{"formula": "Sr2ErBiO6(001) surface", "sg": "P2_1/c", "xc": "DFT (r2SCAN)", "remark": "with the NH3 split", "adsorption energy of NH3 on a metal or metalloid ion [eV]": -1.05}
{"formula": "Nb2Co3Ge", "sg": "P63/mmc", "case": "(11-20) surface, no spin", "xc": "DFT-PBEsol", "work function [eV]": 4.57}
{"formula": "Na3Ga3Te2O12 garnet", "xc": "hybrid DFT (HSE06)", "calculated band gap [eV]": 4.00}
{"formula": "hexagonal InGaO3", "sg": "P63/mmc", "case": "face: (1 1 0)", "xc": "a search for surface states (r²SCAN+rVV10)", "calculated part of the gap that surface states fill [eV]": 0.27, "calculated reach of filled surface states into the gap [eV]": 0.00, "calculated reach of empty surface states into the gap [eV]": 0.27}